| formula | symmetry | case | theory | remark | result |
|---|---|---|---|---|---|
| baddeleyite-type hafnium oxide | - | silicon–tungsten complex (SiHf–WHf), lowest-energy configuration for each charge state | hybrid DFT (HSE06) | the supercell may bias an open shell's anisotropy; not checked against measurements | lowest principal elastic dipole moment at charge +1 and E_F = E_v (positive sign: defect expands the lattice) -21.7 eV; middle eigenvalue of the elastic dipole tensor, charge state +1, E_F at the valence band maximum (positive for lattice expansion) -3.7 eV; largest principal elastic dipole component, q = +1, Fermi level referenced to and set at the VBM (positive sign for lattice dilation) -2.0 eV |
| wurtzite GaN | P63mc | Mg on Ga's site next to Sn on Ga's site, in its lowest form at each charge | DFT (r2SCAN) | not checked against measurements | minimum principal component of the elastic dipole tensor for q = 0 (positive = expansive) 9.6 eV; intermediate principal elastic dipole component, charge 0 (sign convention: positive = expansive) 12.1 eV; highest principal component of the elastic dipole tensor, P_max (charge state 0, positive for expansion of the host) 12.2 eV |
| sapphire (alumina) | - | germanium–vacancy complex (GeAl–VAl), lowest-energy configuration for each charge state | hybrid DFT (HSE06) | not checked against measurements | lowest principal elastic dipole moment at charge -2 and E_F = E_v (positive sign: defect expands the lattice) 2.0 eV; middle eigenvalue of the elastic dipole tensor, charge state -2, E_F at the valence band maximum (positive for lattice expansion) 11.6 eV; largest principal elastic dipole component, q = -2, Fermi level referenced to and set at the VBM (positive sign for lattice dilation) 11.6 eV |
| wurtzite aluminum nitride | - | carbon–yttrium complex (CN–YAl), lowest-energy configuration for each charge state | DD-r2SCAN | not checked against measurements | minimum principal component of the elastic dipole tensor for q = 0 (positive = expansive) 14.0 eV; intermediate principal elastic dipole component, charge 0 (sign convention: positive = expansive) 25.8 eV; highest principal component of the elastic dipole tensor, P_max (charge state 0, positive for expansion of the host) 25.8 eV |